With r2SCAN+rVV10, we obtain for the etch step (*O)SiF3 + HF(g) → *OH + SiF4(g) (HF breaking the last Si-O back bond, with a neighbouring group of the surface as the proton's relay; once the site has reacted with 1 HF) on amorphous SiO2 with an OH coverage of 4.1 nm⁻² (at a site where one Si atom starts bonded to F at 1.56, F at 1.57, F at 1.57, O at 1.59 Å, 1.45 nm² cell) (remark: one patch of a glass that a learned potential made; one site of one small amorphous model; the surface is metastable, as it has a lower form) a zero-point correction to the adsorption energy before reaction of 0.09 eV and a zero-point correction to the reaction energy (from the separated reactants to the separated products) of 0.06 eV. Calculations on an O atom (bonded to 1 In and 3 Zn; to 1 In and 2 Zn without the defect; 2.60 Å from the defect) at interstitial H (charge -1; as a hydroxyl; nearest metals Ga at 2.5 Å, In at 2.7 Å, Zn at 3.0 Å, In at 3.4 Å and In at 3.5 Å) in amorphous InGaZnO4 (cooled at 270 K/ps) with LAK on r2SCAN geometries (remark: such values missed their lab check; a learned potential made the glass; it may ionize in a larger cell; metals trap two of the electrons, and in HSE06 such forms are almost never as stable as charge +1) yield a quadrupole coupling C_Q of ¹⁷O of 3.36 MHz.